Q: What does MS0 give for an ordered Ba<sub>0.5</sub>Sr<sub>0.5</sub>Te(110) slab (P4/mmm, #123) (13.6-Å-thick slab)?
A: The surface energy γ is 0.27 J m-2.

Q: What does DFT-r2SCAN give for the (110) surface of NiAuSn3 (P21/c) (9.2 Å film)?
A: The surface energy γ is 0.45 J m-2.

Task: estimate the MACE-MPA-0 (machine-learned potential) result for a scheelite-type ZnSrF<sub>4</sub>(001) slab (5.8-Å-thick slab).
Answer: surface energy γ 0.43 J m-2

Q: What does DFT (LDA) give for a CdBa(110) slab (Pm-3m, #221) (8.8-Å-thick slab) (remark: doubtful: it includes the strain energy of another functional's geometry)?
A: The surface energy γ is 0.54 J m-2.

Q: What does DFT (LDA) give for a Ga<sub>4</sub>Mg<sub>2</sub>Ca<sub>3</sub>(110) slab (C2/m, #12) (12.4-Å-thick slab) (remark: doubtful: it includes the strain energy of another functional's geometry)?
A: The surface energy γ is 1.05 J m-2.

Q: What does DFT (LDA) give for an ordered InP<sub>0.25</sub>As<sub>0.75</sub>(11-20) slab (R-3m, #166) (7.9-Å-thick slab) (remark: doubtful: it includes the strain energy of another functional's geometry)?
A: The surface energy γ is 0.69 J m-2.

Task: estimate the r²SCAN+SOC result for a Rh<sub>2</sub>O<sub>3</sub>(100) slab (Pbcn, #60) (10.8-Å-thick slab) (remark: doubtful: it includes the strain energy of another functional's geometry).
Answer: surface energy γ 1.60 J m-2

Task: estimate the DFT-r2SCAN result for a RuNb<sub>5</sub>(110) slab (P4/mmm, #123) (4.5-Å-thick slab).
Answer: surface energy γ 2.41 J m-2

Q: What does HSEsol give for a ZrRb<sub>2</sub>Cl<sub>4</sub>Br<sub>2</sub>(010) slab (C2/m, #12) (10.9-Å-thick slab) (remark: doubtful: it includes the strain energy of another functional's geometry)?
A: The surface energy γ is 0.07 J m-2.

Task: estimate the HSEsol result for a BiPO<sub>4</sub>(100) slab (Cmcm, #63) (3.5-Å-thick slab) (remark: doubtful: it includes the strain energy of another functional's geometry).
Answer: surface energy γ 0.43 J m-2

Q: What does TM give for the (010) surface of Rb3LaCl6 (C2/m) (8.0 Å film) (remark: doubtful: it includes the strain energy of another functional's geometry)?
A: The surface energy γ is 0.13 J m-2.

Q: What does DFT-r2SCAN give for the (0001) surface of Mg3V2O8 (R-3m) (13.7 Å film)?
A: The surface energy γ is 1.79 J m-2.

Q: What does DFT-HSE06 give for a Ta(0001) slab (P6<sub>3</sub>/mmc, #194) (13.7-Å-thick slab) (remark: doubtful: it includes the strain energy of another functional's geometry)?
A: The surface energy γ is 3.78 J m-2.
In experiments on Ta (Im-3m), the mean surface energy is 2.5 J/m² (at the melting point).

Task: estimate the WC result for a Cr<sub>3</sub>V(001) slab (Cmcm, #63) (8.1-Å-thick slab) (remark: doubtful: it includes the strain energy of another functional's geometry).
Answer: surface energy γ 3.41 J m-2

Task: estimate the HISS result for the (110) surface of LaScGa2 (Fm-3m) (7.5 Å film) (remark: doubtful: it includes the strain energy of another functional's geometry).
Answer: surface energy γ 1.07 J m-2

Q: What does MACE-MPA-0 (machine-learned potential) give for an In<sub>3</sub>NiMg<sub>3</sub>Ge<sub>2</sub>(10-10) slab (P-62m, #189) (6.3-Å-thick slab)?
A: The surface energy γ is 0.57 J m-2.

Q: What does HISS+SOC give for a CuLi<sub>4</sub>NBr<sub>2</sub>(100) slab (Immm, #71) (7.3-Å-thick slab) (remark: doubtful: it includes the strain energy of another functional's geometry)?
A: The surface energy γ is 0.72 J m-2.

Task: estimate the DFT-PBEsol result for a Ni<sub>7</sub>Pd(11-20) slab (R-3m, #166) (3.8-Å-thick slab).
Answer: surface energy γ 2.45 J m-2

Task: estimate the SevenNet-0 (machine-learned potential) result for a CrRb<sub>2</sub>Cl<sub>4</sub>(100) slab (I4/mmm, #139) (9.9-Å-thick slab).
Answer: surface energy γ 0.16 J m-2

Q: What does optB88-vdW give for a RhIrLa<sub>2</sub>B<sub>2</sub>N<sub>2</sub>(001) slab (P-4m2, #115) (22.5-Å-thick slab) (remark: doubtful: it includes the strain energy of another functional's geometry)?
A: The surface energy γ is 1.21 J m-2.

Q: What does MACE-MPA-0 (machine-learned potential) give for the (010) surface of Hf2ZrTiN4 (C2/m) (4.7 Å film)?
A: The surface energy γ is 2.59 J m-2.

Task: estimate the MACE-MPA-0 (machine-learned potential) result for a Hf<sub>4</sub>SbAs<sub>2</sub>P(11-20) slab (P-6m2, #187) (7.5-Å-thick slab).
Answer: surface energy γ 1.22 J m-2

Task: estimate the PBEsol+D3(BJ) result for the (100) surface of Mg4CuZn (I422) (16.4 Å film) (remark: doubtful: it includes the strain energy of another functional's geometry).
Answer: surface energy γ 1.41 J m-2

Task: estimate the WC result for an AlZn<sub>2</sub>Pd<sub>6</sub>La<sub>3</sub>(10-10) slab (P-3m1, #164) (14.7-Å-thick slab) (remark: doubtful: it includes the strain energy of another functional's geometry).
Answer: surface energy γ 1.03 J m-2

Q: What does HSE12 give for an ordered GaP<sub>0.5</sub>As<sub>0.5</sub>(010) slab (P2<sub>1</sub>/m, #11) (13.7-Å-thick slab) (remark: doubtful: it includes the strain energy of another functional's geometry)?
A: The surface energy γ is 0.83 J m-2.

Q: What does DFT-r2SCAN give for a Mo<sub>2</sub>VTiN<sub>4</sub>(11-20) slab (P-6m2, #187) (5.6-Å-thick slab)?
A: The surface energy γ is 2.67 J m-2.

Task: estimate the PET-OMAD-S (machine-learned potential) result for an ordered W<sub>0.5</sub>Mo<sub>0.5</sub>Ge(11-20) slab (P-6m2, #187) (9.5-Å-thick slab).
Answer: surface energy γ 2.39 J m-2

Task: estimate the DFT-PBEsol result for an InMgCa(100) slab (Pnma, #62) (7.7-Å-thick slab).
Answer: surface energy γ 0.82 J m-2

Q: What does DFT-PBEsol give for a SnGe<sub>2</sub>SeTe<sub>2</sub>(010) slab (Cm, #8) (8.3-Å-thick slab)?
A: The surface energy γ is 0.28 J m-2.

Q: What does DFT-PBEsol give for a La<sub>3</sub>Sb(311) slab (Pm-3m, #221) (8.9-Å-thick slab)?
A: The surface energy γ is 0.97 J m-2.

Task: estimate the DFT-r2SCAN result for the (10-10) surface of PtCu4Ga (P-3m1) (3.6 Å film).
Answer: surface energy γ 1.55 J m-2

Q: What does PET-OMat-S (machine-learned potential) give for the (110) surface of Sr4Ag (Fdd2) (10.4 Å film)?
A: The surface energy γ is 0.29 J m-2.